DFT results

hydroxylated m-HfO2(-111) surface (OH coverage: 2.3 nm⁻² terminal, 2.3 nm⁻² bridging), band of the antisymmetric Al-C stretch of CH2 bonded to Al and C (mixed with the bend of OH bonded to Al and Hf; one mode per cell) at the reacting site after the step O-H* + AlEt3 → O-AlEt2* + C2H6, 1.3 nm² cell / PBEsol (remark: such values missed their lab check in r2SCAN+rVV10; the product may have lower forms) / harmonic normal-mode frequency: 628 1/cm
AlN(10-10) surface with each top-layer Al capped by one NH2 and each top-layer N by one H, band of the Hf-N stretch of N bonded to two C and Hf (mixed with the rock of CH3 bonded to N; rock of CH3 bonded to C; one mode per cell) at the reacting site after the step N-H* + Hf(NEtMe)4 → N-Hf(NEtMe)3* + HNEtMe, 0.9 nm² cell / PBEsol (remark: the product may have lower forms) / harmonic normal-mode frequency: 541 1/cm
α-cristobalite SiO2(101) with 4.9 single silanols per nm², band of the Si-O stretch of OH bonded to Si (mixed with the motion of the slab's own bonds; the higher in wavenumber of 2 such; one mode per cell) at the reacting site after the step O-HfI3* + H2S → O-HfI2(SH)* + HI (earlier: HfI4 binds at O-H and loses I as HI), 1.6 nm² cell / PBEsol (remark: such values missed their lab check in r2SCAN+rVV10; the product may have lower forms) / harmonic normal-mode frequency: 974 1/cm
β-Si3N4(0001) with 6.0 NH2 and 6.0 NH per nm², band of the scissor of NH2 bonded to Hf and Si (3 modes per cell) at the reacting site after the step N-H* + HfBr4 → N-HfBr3* + HBr, 1.5 nm² cell / r2SCAN+rVV10 (remark: such values missed their lab check in r2SCAN+rVV10; the product may have lower forms) / intensity-weighted mean harmonic frequency: 1555 1/cm / harmonic frequency ω of the deuterated analog (D for H): 1150 1/cm
Ge(100)-(2×1), with one SH and one H on each dimer, and every SH on the same side of the row, band of the S-H stretch of weakly hydrogen-bonded SH bonded to Ge (one mode per cell) at the reacting site after the step S-H* + MoO2Cl2 → S-MoO2Cl* + HCl, 1.3 nm² cell / PBEsol (remark: the product may have lower forms) / harmonic normal-mode frequency: 2485 1/cm
H-saturated Si(100)-2×1 (two H per dimer, one on each Si), band of the rock of CH3 bonded to C (mixed with the skeletal bend at C bonded to two C and O; 8 modes per cell) at the reacting site after the step Si-H* + Ir(acac)3 → Si-Ir(acac)2* + Hacac, 1.2 nm² cell / rev-vdW-DF2 (remark: the product may have lower forms) / intensity-weighted mean harmonic frequency: 999 1/cm
adsorbate-free Mo(110), band of the bend of CH bonded to two C, Mo and Pt (mixed with the rock of CH3 bonded to C; bend of CH bonded to two C and three Mo; one mode per cell) at the reacting site after the step Pt(MeCp)Me3 → Pt(MeCp)Me2* + Me*, 1.1 nm² cell / r2SCAN+rVV10 (remark: such values missed their lab check in r2SCAN+rVV10; other bonds also changed, which the equation doesn't show; the product may have lower forms) / harmonic normal-mode frequency: 1036 1/cm
adsorbate-free Ru(0001), band of the skeletal bend at C bonded to Ni, O and Ru (mixed with the skeletal bend at Ni bonded to three C and three Ru; the lower in wavenumber of 2 such; one mode per cell) at the reacting site after the step Ni(CO)4 → Ni(CO)3* + CO*, 1.0 nm² cell / rev-vdW-DF2 (remark: such values missed their lab check in r2SCAN+rVV10; the product may have lower forms) / harmonic normal-mode frequency: 299 1/cm
Si0.5Ge0.5(100) bearing OH at the Si end and H at the Ge end of each dimer, zigzagging along the dimer row, band of the O-H stretch of OH bonded to Si (3 modes per cell) at the reacting site before the step O-H* + HfCl4 → O-HfCl3* + HCl, 1.2 nm² cell / PBEsol (remark: one random arrangement of the alloy) / intensity-weighted mean harmonic frequency: 3692 1/cm
cubic GaP, N–Si defect pair (N_P–Si_Ga), charge 0, C3v symmetry, local vibrational mode: the highest of 2, shared by the defect's N and Si / PBEsol at r2SCAN's lattice / vibrational wavenumber in the harmonic approximation using a cell with 64 sites and a single k point: 551 1/cm
amorphous InGaZnO4 with a surface OH density of 6.9 nm⁻², band of the Si-O stretch of O bonded to Ga and Si (one mode per cell) at the reacting site after the step O-H* + Si2Cl6 → O-Si(SiCl3)Cl2* + HCl (SiCl3 = trichlorosilyl), 1.2 nm² cell / PBEsol (remark: such values missed their lab check in r2SCAN+rVV10; one small patch, and a learned potential made the glass; the product may have lower forms) / harmonic normal-mode frequency: 1043 1/cm
wurtzite ZnO [P63mc], N–Zn defect pair (N_O–Zn_i), charge +1, C1 symmetry, local vibrational mode: the 2nd highest of 3 found about its light atoms / r2SCAN (remark: its lab check passed, but had no case like this; may lie within the host's longitudinal optical band) / mode frequency (harmonic): 598 1/cm